With r2SCAN+rVV10, we obtain for a tetragonal KMgAs(100) slab (No. 129) (atoms: as cut) a semi-local DFT ionization potential (IP) of 4.12 eV and an electron affinity χ from a semilocal functional of 2.30 eV.

Calculations on the (010) surface of Tb2TeS2 (Immm) (atoms: as cut) with r2SCAN+rVV10 (remark: 4f levels left out) yield a semi-local DFT ionization potential (IP) of 4.90 eV and an electron affinity χ from a semilocal functional of 2.82 eV.